{"compound": "GaZn₁₁Y", "space_group": "C2/m, #12", "method": "DFT-r2SCAN", "Y 4d partial density of states at the Fermi level per eV per Y atom": 0.58, "Zn 3d partial density of states at the Fermi level per eV per Zn atom": 0.007, "Ga 4s partial density of states at the Fermi level per eV per Ga atom": 0.049, "Ga 4p partial density of states at the Fermi level per eV per Ga atom": 0.26}
{"compound": "Al₂Rh₃Sc", "space_group": "P4/mmm, #123", "method": "DFT-r2SCAN", "volume [Å³ per atom]": 14.3}
{"compound": "IrScGe", "space_group": "P4/nmm, #129", "method": "DFT-r2SCAN", "ε′(633 nm)": 12, "imaginary relative permittivity (2nk) at 633 nm": 10}
{"compound": "RuCdCsBr₆", "space_group": "C2, #5", "method": "r2SCAN+rVV10", "depth of the other spin channel's band edge below the valence band maximum [eV]": 0.33, "opposite-spin conduction band edge above the CBM [eV]": 1.15}
{"compound": "YBa₂TlS₅", "space_group": "Cmc2₁, #36", "method": "r2SCAN+rVV10", "ΔHf [eV per atom]": -1.90}
{"compound": "C15H9BrCl2O", "space_group": "P-1", "method": "r2SCAN+rVV10", "stiffness matrix element C24 [GPa]": 0.4, "stiffness matrix element C25 [GPa]": 0.2, "stiffness matrix element C26 [GPa]": 0.1, "stiffness matrix element C34 [GPa]": -8.9, "stiffness matrix element C35 [GPa]": -4.1, "stiffness matrix element C36 [GPa]": 4.2}
{"compound": "Y₄TeS₂", "space_group": "R-3m, #166", "method": "r2SCAN+rVV10", "ε2 at 3 eV excluding the intraband (Drude) term": 5.4, "ε2 at 5 eV excluding the intraband (Drude) term": 6.1}
{"compound": "Sc₄CaS₆", "space_group": "Cmcm, #63", "method": "DFT-r2SCAN", "ΔHf [eV per atom]": -2.22}
{"compound": "SmOBr", "space_group": "P4/nmm, #129", "method": "r2SCAN+rVV10", "number of 5d electrons per samarium atom in filled states": 1.3, "normalized first moment of the occupied Sm 5d projected density of states about the VBM [eV]": -2.31, "number of 2p electrons per oxygen atom in filled states": 4.8, "normalized first moment of the occupied O 2p projected density of states about the VBM [eV]": -1.75, "number of 4p electrons per bromine atom in filled states": 5.4, "normalized first moment of the occupied Br 4p projected density of states about the VBM [eV]": -1.50}
{"compound": "Al₃Ta₃Ti₂", "space_group": "Pmmm, #47", "method": "DFT-r2SCAN", "ΔHf [eV per atom]": -0.28}
{"compound": "Pd2CuAg6", "space_group": "C2/m", "method": "DFT-r2SCAN", "bulk resistivity times mean free path along the axis where the product is largest [×10⁻¹⁶ Ω m²]": 10.9}
{"compound": "IrCoSc₄", "space_group": "C2/c, #15", "method": "DFT-r2SCAN", "Sc 3d partial density of states at the Fermi level per eV per Sc atom": 0.62, "Co 3d partial density of states at the Fermi level per eV per Co atom": 0.24, "Ir 5d partial density of states at the Fermi level per eV per Ir atom": 0.21}